DFT results

rhombohedral Bi<sub>2</sub>FeAlO<sub>6</sub> (R3), +1% uniaxial deformation along [0001] by PBE (remark: doubtful) => CBM effective mass 5.68 mₑ
monoclinic W<sub>3</sub>MoGe<sub>3</sub>Si<sub>5</sub> (Cm), +1.6% uniaxial deformation along [001] by PBE => a-axis length 7.999 Å, b 4.619 Å, lattice constant c 9.411 Å, density ρ 9.607 g/cm³, ⟨d<sub>NN</sub>⟩ 2.630 Å, shortest W–X distance (X in the first shell) 2.628 Å
monoclinic WMo<sub>3</sub>Te<sub>8</sub> (Pm), +1% uniaxial deformation along [010] by PBE+D3(BJ) => cell volume per atom 24.5 A^3/atom
tetragonal Pb<sub>2</sub>ZrSnO<sub>6</sub> (P4mm), -2.25% equibiaxial strain in (100) by PET-OMat-S (machine-learned potential) => cell volume per atom 14.2 A^3/atom
monoclinic TiSi<sub>3</sub>O<sub>8</sub> (C2/m), +1.5% equibiaxial strain in (010) by LDA (remark: doubtful) => CBM effective mass 2.15 mₑ
6H-ZnS by AM05 => calculated energy band gap 2.47 eV [observed: band gap = 3.84 eV (6H)]
monoclinic ZrTi<sub>3</sub>Si<sub>4</sub> (Pm) by SCAN => density of electronic states g(E) within roughly 0.4 eV on either side of the Fermi level 0.347 states/eV per atom
orthorhombic ScInAlN<sub>3</sub> (Imm2), -0.5% uniaxial deformation along [001] by r2SCAN => calculated smallest direct gap 2.677 eV
LiCa2LaTi4O12 (I4/mmm), at 4 GPa by LDA => CBM effective mass 0.53 mₑ
hexagonal NbWS<sub>4</sub> (P-6m2), (0001) in-plane biaxial strain of +4.5%, no out-of-plane cell relaxation by GFN1-xTB (tight binding) (remark: without LO-TO splitting) => highest optical phonon frequency at Γ 401 cm⁻¹
monoclinic MgSn<sub>2</sub>ZnO<sub>4</sub> (Pm) by PBEsol => cell volume per atom 14.4 A^3/atom
zinc-blende AlP, -3% uniaxial deformation along [110] by r²SCAN+D3(BJ) => calculated energy band gap 1.63 eV [observed: unstrained AlP (sphalerite, F-43m): band gap = 2.5 eV (298 K)]